DFT results

| formula | symmetry | case | method | remark | result |
|---|---|---|---|---|---|
| AlSb2Y6(10-10) | P-62m, No. 189 | film thickness 7.1 Å | HSE06 | - | work function 3.03 eV |
| ReS6TaW | Cm, No. 8 | free-standing 2D crystal, 1 monolayer | r²SCAN+D3(BJ) | - | ΔEf -0.97 eV atom⁻¹ |
| BaPd2Sr2 | Cmc21, No. 36 | - | PET-MAD-S 1.6 (machine-learned potential) | - | bulk modulus B0 25 GPa |
| Cr2NiS4 | I41/amd, No. 141 | cadmium on the nickel site, site fraction 1/4 | r2SCAN | doubtful | DOS within ~0.4 eV of EF 0.263 states/eV per atom; spin polarisation near the Fermi level 31.19 %; total magnetization of the cell 21.22 Bohr magnetons; maximum local spin moment 2.871 Bohr magnetons |
| Br6MgRbSb(11-20) | P312, No. 149 | film thickness 7.1 Å | HSE06 | - | valence band maximum below the vacuum level 7.58 eV |
| Ba2CuF2O2 | I4/mmm, No. 139 | neutral barium vacancy, 35-atom simulation cell | HSE06 | - | DOS within ~0.4 eV of EF 0.111 states/eV per atom |
| CCaNNi(100) | P4/nmm, No. 129 | film thickness 6.8 Å | r²SCAN+rVV10 | - | surface formation energy 1.76 J/m² |
| GeIrY(110) | Pnma, No. 62 | film thickness 7.2 Å | TM | doubtful: it includes the strain energy of another functional's geometry | surface formation energy 2.12 J/m² |